Calculated properties

r²SCAN+rVV10 gives the reaction Zr(NH3)2* + 4 F* → Zr vacancy + ZrF4(NH3)2(g) at a top Zr atom (originally bonded to already come out onto the surface, 6.4 Å from its site, and has 6 F) on fluorinated (-111)-oriented slab of monoclinic ZrO<sub>2</sub> with 18.0 × 10¹⁴ fluorine atoms per cm² (reconstructed surface, 1.33 nm² cell) (remark: not checked against measurements; includes a rearrangement of the surface; the surface has many rebuilt forms, and lower ones may exist; the surface is metastable, as it has a lower form) a desorption energy of the etching product of 3.51 eV.